Ni₄Sb₃Se₅ (R3) / r2SCAN meta-GGA / density of states at the Fermi level with spin-orbit coupling 0.51 per eV per atom
YTh₂P₃ (Immm) / r2SCAN meta-GGA / density of states at the Fermi level with spin-orbit coupling 0.44 per eV per atom
TaNbFe (Ima2) / r2SCAN meta-GGA / density of states at the Fermi level with spin-orbit coupling 0.79 per eV per atom / cohesive energy per atom with spin-orbit coupling (SOC) 6.14 eV atom⁻¹
Y₂Au₃GaAl₄ (P4̄m2) / r2SCAN meta-GGA / density of states at the Fermi level with spin-orbit coupling 0.34 per eV per atom